Computed values

gas-phase reaction Ru(cyclo[CHCHCHCHN])(EtCp) + Si(OH)(NH2)3 → Ru(cyclo[CHCHCHCHN])(OSi(NH2)3) + EtCpH, second reactant: a molecular model of a silanol on nitride; surface modeled: silicon nitride; EtCpH: 1-ethylcyclopentadiene by ωB97M-V//ωB97X-D3(BJ) (remark: another of the model's groups binds in the highest saddle, which may lie too low) → Eckart tunneling factor at the highest transition state (100 °C) 1, Eckart tunneling factor at the highest transition state (200 °C) 1, Eckart tunneling factor at the highest transition state (300 °C) 1, Eckart tunneling factor at the highest transition state (400 °C) 1
amorphous Si2N2O with 1.7 NH2, 3.4 OH and 3.4 NH per nm², surface N atom (bonded to 2 H and 2 Si; donating an H bond to Cl, donating an H bond to N; 2.1 Å below the adsorbate-free surface's top heavy atom) beside reacted HCl (split into Cl (with no bond to the surface) and H (on N)), at a coverage of 0.85/nm² by HSE06 ΔSCF on r2SCAN+rVV10 geometries (remark: its lab check passed, but had no case like this; one small patch, and a learned potential made the glass; the surface is metastable, as it has a lower form; other products may be lower) → core-level N 1s binding energy (from the vacuum level of the adsorbate-free surface, calibrated to one measured line) 404.25 eV, core-level N 1s binding-energy shift (relative to the substrate's own line) 1.99 eV
amorphous In-Ga-Zn oxide (In:Ga:Zn = 3:1:2), 11 non-hydroxyl O atoms (those within 4 Å of the defect) at interstitial H (charge +1; as a hydroxyl; nearest metals Zn at 2.5 Å, In at 2.7 Å, Ga at 2.8 Å, Ga at 3.0 Å and In at 3.1 Å) by r2SCAN (remark: not checked against measurements; a learned potential made the glass; the structure isn't a minimum in HSE06; without the cell's charged background, about 0.2 eV higher per unit of positive charge) → mean initial-state O 1s binding-energy shift (relative to the same atoms without the defect) 0.16 eV
CCCC adsorbed on Al3Sc(111) exposing both Al and Sc atoms by r2SCAN+rVV10//rev-vdW-DF2 (remark: the same calculation in rev-vdW-DF2 missed its lab check) → formation energy (against CH4(g) and H2(g)) 7.75 eV
bare copper(111), reaction HfCp(NMe2)3 → Hf(C5H5)(NMe2)2* + NMe2* (HfCp(NMe2)3 = (cyclopentadienyl)tris(dimethylamido)hafnium) at a full inhibitor layer of HCOOH (bound by HCOOH → CHO2* + ½ H2; 6.7 per nm²), less one molecule per cell,, 1.48 nm² surface unit cell, gas-phase pressure of 10 Pa by transition-state theory on r2SCAN+rVV10 (remark: not checked against measurements; the inhibitors move aside, over an unknown barrier; with estimated vibrations) → log10 of the prefactor of the reaction from the adsorbed state in s⁻¹ (250 °C) 10.2, log10 of the rate constant of the reaction from the adsorbed state in s⁻¹ (250 °C) 3.8
GaAs (gallium arsenide), gallium antisite on the arsenic site, charge +1, spin 3/2, about Td symmetry, nucleus: Ga with 4 As at 2.45 to 2.47 Å, 6.21 Å from the atom with the most spin, mean of 12 alike by HSE06 (remark: the ground state is unsure; the isotropic part lacks core polarization) → principal ⁶⁹Ga hyperfine value (smallest in size) 6.56 MHz, principal ⁶⁹Ga hyperfine value (middle in size) 6.77 MHz, principal ⁶⁹Ga hyperfine value (largest in size) 13.2 MHz
GaN (gallium nitride), interstitial oxygen, defect charge -2, conc. 1E20 cm-3, w/o free-carrier scattering, directional avg. by PBEsol (partly with r2SCAN force constants) + T-matrix and Boltzmann transport (remark: the same calculation in r2SCAN missed its lab check on dopants that give free carriers; the defect's scattering is probably a little low) → lattice thermal conductivity at 200 K 131 W/(m K), lattice thermal conductivity at 400 K 74.5 W/(m K), lattice thermal conductivity at 600 K 54.6 W/(m K)
a-InGaZnO (In:Ga:Zn = 3:1:1), O atom (bonded to 2 In and 1 Ga at 1.88 to 2.18 Å), pristine structure from quench run 3 by r2SCAN with semicore states (remark: such values missed their lab check; a learned potential made the glass) → quadrupole coupling C_Q of ¹⁷O 3.83 MHz
amorphous In-Ga-Zn oxide (In:Ga:Zn = 1:3:2), O atom (bonded to 2 Ga and 2 Zn at 1.87 to 2.42 Å), defect-free, quenched sample 5 by r2SCAN with semicore states (remark: such values missed their lab check; a learned potential made the glass) → quadrupole coupling C_Q of ¹⁷O 3.26 MHz
InP (indium phosphide), oxygen at the phosphorus position, charge 0, spin 1/2, about Td symmetry, nucleus: P with 4 In at 2.56 Å, 7.23 Å from the atom with the most spin, mean of 12 alike, the lower in isotropic coupling's size of 2 such by HSE06 (remark: the isotropic part lacks core polarization) → principal ³¹P hyperfine value (smallest in size) 2.81 MHz, principal ³¹P hyperfine value (middle in size) 2.90 MHz, principal ³¹P hyperfine value (largest in size) 3.75 MHz
Si nitride Si-N bond cleavage by H2PO4⁻ (Si(NHSiH3)3-NH2 cluster, aqueous phase), microsolvated by 3 extra waters, 1 mol/L etchant, associative route by ωB97M-V/SMD//B3LYP-D4 (remark: this method missed its lab check) → electronic energy of the reactant complex relative to the separated reactants -49.4 kJ/mol, electronic energy of the first transition state relative to the separated reactants (Si-O forms) -39.1 kJ/mol, electronic energy of the intermediate relative to the separated reactants (adduct) -88.6 kJ/mol, electronic energy of the second transition state relative to the separated reactants (Si-N breaks) -75.9 kJ/mol, electronic energy of the product complex relative to the separated reactants -117.5 kJ/mol
F-Si(100) surface (2×1, 1 F on each dimer atom), etch step (*Si)2(*SiF)SiF + HCl(g) → (*Si)2SiClF + *SiHF (HCl breaking the Si-Si dimer bond), in-plane cell area of 1.18 nm² by rev-vdW-DF2//r2SCAN+rVV10 (remark: not checked against measurements) → adsorption energy before reaction (negative if bound) -0.19 eV, reaction energy (from the separated reactants to the product) -1.07 eV
CoSi2(111) without adsorbates, its outer trilayer consisting of one Co plane between two Si planes, intact adsorbed Ti(NMe2)4, at a coverage of 0.91/nm² by r2SCAN on r2SCAN+rVV10 geometries → work function with the adsorbate 3.24 eV
AlN(0001), with NH2 on three in four of the top Al atoms and NH3 on the rest, carrying the product of N-H* + RuO4 → N-RuO3(OH)*, reaction RuO3(OH)* + H2 → (RuO3(OH)·H2)* (with its H-H bond parted), 1.00 nm² cell, gas at 10 Pa by transition-state theory on r2SCAN+rVV10 (remark: not checked against measurements; a higher saddle may lie on the way; a structure isn't fully relaxed; the polar slab has an unscreened field; the reference surface relaxed to a lower form; the surface rearranged as it relaxed) → log10 of the net rate per site in s⁻¹, ignoring competing reactions (150 °C) -3.2, log10 of the net rate per site in s⁻¹, ignoring competing reactions (250 °C) -2.1, log10 of the net rate per site in s⁻¹, ignoring competing reactions (350 °C) -1.4, log10 of the net rate per site in s⁻¹, ignoring competing reactions (450 °C) -0.8
SiC (silicon carbide) (P63mc), substitutional Cu on the Si site at the C core of the basal 90° Shockley partial dislocation, 4H polytype, Burgers vector 1/3⟨1-100⟩, line along ⟨11-20⟩, glide plane (0001), core structure: glide set, with the double-period reconstruction, one defect per 12.3 Å of line by HSE06 on r2SCAN geometries (remark: the same calculation in r2SCAN missed its lab check in Si) → binding energy to the dislocation (positive if they attract, Fermi level 0.49 eV above the valence band) 1.70 eV, binding energy to the dislocation (positive if they attract, Fermi level 2.91 eV above the valence band) 1.07 eV
surface reaction AlCl2_ads → AlCl_ads + Cl_ads on single-crystal Co(0001) by rev-vdW-DF2 (remark: this method missed its lab check) → activation barrier from the adsorbed reactant 0.03 eV
gaseous GaH2Me, name: dihydrido(methyl)gallium by ωB97X-D3(BJ) → Hirshfeld charge on the Ga atom 0.43 e, Hirshfeld charge on each lone H on the central Ga -0.14 e, Hirshfeld charge on the methyl ligand -0.16 e
isolated slab with 5 metal-atom layers built from bulk ferroelectric Pca21 ZrO2 in the (111) orientation, c as the polar axis, negative surface decorated with H⁺ and positive surface with OH⁻, 3 of each per 1×2 cell of area 92 Å² by r2SCAN+rVV10 (remark: not checked against measurements) → mean cation Bader charge in cation layer 1 (counted from the polarization's positive face) 2.65 e, mean cation Bader charge in cation layer 2 (counted from the polarization's positive face) 2.68 e, mean cation Bader charge in cation layer 3 (counted from the polarization's positive face) 2.68 e, mean cation Bader charge in cation layer 4 (counted from the polarization's positive face) 2.68 e, mean cation Bader charge in cation layer 5 (counted from the polarization's positive face) 2.65 e
gas-phase dissociative ionization e⁻ + InMe3(OH2) → InMe2(OH2) + CH3⁺ + 2 e⁻ by r2SCAN-D4//ωB97X-D3(BJ) (remark: not checked against measurements) → thermochemical threshold energy at 0 K 12.66 eV
CH2OH(ads) → CH2(ads) + OH(ads) on mixed-terminated (Co/Si) CoSi(100) by r2SCAN+rVV10//rev-vdW-DF2 (remark: the same calculation in rev-vdW-DF2 missed its lab check; the slab's lower magnetic state isn't used) → activation barrier from the adsorbed reactant 0.20 eV
bare TiN(100), reaction [C5H4N]* + Hf(NMe2)4 → NMe2* + [C5H4N]Hf(NMe2)3* (Hf(NMe2)4 = tetrakis(dimethylamido)hafnium) at a full inhibitor layer of pyridine (bound by pyridine → C5H4N* + ½ H2; 4.5 per nm²), less one molecule per cell,, 1.78 nm² cell, gas at 10 Pa by transition-state theory on optB88-vdW//r2SCAN+rVV10 (remark: not checked against measurements; from a constrained structure, not a true saddle; its electronic state is in doubt; with estimated vibrations) → log10 of the rate constant of the reaction from the adsorbed state in s⁻¹ (250 °C) -23.9
(101)-oriented α-cristobalite SiO2 with surface Si–H species at an areal density of 4.9 nm⁻², reaction Si-H* + MoCl5 → Si-MoCl4* + HCl, supercell area of 1.63 nm² by r2SCAN+rVV10 → length of the new Mo-Si bond in the product 2.47 Å
gaseous GaH2F, name: fluorodihydridogallium by ωB97M-V//ωB97X-D3(BJ) → change in the cation's energy on relaxing from the neutral's geometry (the cation is rearranged) -2.48 eV
disordered RuO2 on Ru(0001) with an OH density of 3.8 nm⁻² (ruthenium native-oxide model), reaction O-H* + HfCl4 → O-HfCl3* + HCl at a full inhibitor layer of (dimethylamino)trimethylsilane (bound by SiMe3(NMe2) + H* → SiC3H9* + C2H7N; 2.5 per nm²), supercell area of 1.57 nm² by r2SCAN+rVV10 (remark: one patch of a glass that a learned potential made; other bonds change too; the inhibitors move aside, over an unknown barrier) → reacting H-Cl distance at the transition state 1.34 Å, reacting Hf-O distance at the transition state 2.00 Å, reacting O-H distance at the transition state 1.67 Å, reacting Hf-Cl distance at the transition state 2.76 Å
low-density a-InGaZnO4 model with ρ = 5.53 g·cm⁻³, Zn atom (bonded to 4 O; 3.15 Å from the defect) at an O vacancy holding two H (charge +2; as one H on metal and a hydroxyl; the missing O was bonded to 2 In and 2 Zn; nearest metals In at 1.9 Å, In at 2.1 Å, Zn at 2.4 Å, Zn at 3.1 Å and Ga at 3.6 Å) by LAK on r2SCAN geometries (remark: such values missed their lab check; a learned potential made the glass; the sign means little, as η is near 1) → quadrupole coupling C_Q of ⁶⁷Zn 21.6 MHz
zinc-blende AlAs (F-43m), interstitial Si, charge +2 by HSE06 → distance from Si to Al (the 4 nearest Al) 2.65 Å, stretching force constant between Si and Al (the 4 nearest Al) 3.8 eV/Å², distance from Si to As (the 6 nearest As) 2.83 Å, stretching force constant between Si and As (the 6 nearest As) 0.6 eV/Å²
cubic yttrium oxide, nitrogen at the oxygen position, charge -1, C1 symmetry, local vibrational mode: the only one by RPBE at r2SCAN's lattice (remark: its lab check passed, but had no case like this) → harmonic wavenumber 649 cm-1
amorphous In-Zn-O with In:Zn = 1:3, Zn atom (neighbours O at 1.87, 1.87 and 1.89 Å; nearest metal Zn at 3.10 Å; 2.71 Å from the defect) at an O vacancy (charge +2; the missing O was bonded to 1 In and 3 Zn; nearest metals Zn at 2.0 Å, Zn at 2.3 Å, In at 2.6 Å, Zn at 2.7 Å and Zn at 3.3 Å) by HSE06 on r2SCAN geometries (remark: such values missed their lab check; a learned potential made the glass) → quadrupole coupling C_Q of ⁶⁷Zn 57.7 MHz, field-gradient asymmetry η 0.04
Ruddlesden-Popper Sr2TiO4 with 1 Ba for Sr in 4 formula units, stress-free, space group P4mm, the ideal Ruddlesden-Popper cell's axes a ≤ b by LDA (remark: the same calculation in PBEsol on the r2SCAN+rVV10 structure missed its lab check) → optical permittivity along a 5.18, optical permittivity along b 5.18, optical permittivity along c 4.88
splitting of the silicon–oxygen bond in Si(OH)F2-OH by an F⁻ ion in water, microsolvated by 3 extra waters, 1 mol/L etchant, associative route by ωB97M-V/SMD//B3LYP-D4 (remark: this method missed its lab check) → Gibbs energy of the reactant complex relative to the separated reactants (25 °C) 5.4 kJ/mol, Gibbs energy of the first transition state relative to the separated reactants (Si-F forms, 25 °C) 16.4 kJ/mol, Gibbs energy of the first intermediate relative to the separated reactants (adduct, 25 °C) -14.0 kJ/mol, Gibbs energy of the second transition state relative to the separated reactants (Si-O forms, 25 °C) 22.3 kJ/mol, Gibbs energy of the second intermediate relative to the separated reactants (adduct, 25 °C) 20.5 kJ/mol, Gibbs energy of the third transition state relative to the separated reactants (2 H transfers, 25 °C) 54.2 kJ/mol
the reaction PFO* → PF* + O* on Mo(110) by optB88-vdW//rev-vdW-DF2 (remark: the same calculation in rev-vdW-DF2 missed its lab check) → activation barrier from the adsorbed reactant 0.41 eV
a-InGaZnO (In:Ga:Zn = 1:1:4), O atom (neighbours Zn at 1.90 Å (which has 4 O), Zn at 1.97 Å (4 O), Zn at 1.98 Å (3 O), Zn at 1.99 Å (5 O); 3.06 Å from the defect) at an O vacancy holding one H (charge +1; as H on metal; the missing O was bonded to 4 Zn; nearest metals Zn at 2.0 Å, Zn at 2.0 Å, Zn at 2.0 Å, Zn at 3.0 Å and Zn at 3.4 Å) by HSE06 on r2SCAN geometries (remark: such values missed their lab check; a learned potential made the glass) → quadrupole coupling C_Q of ¹⁷O -1.58 MHz, field-gradient asymmetry η 0.73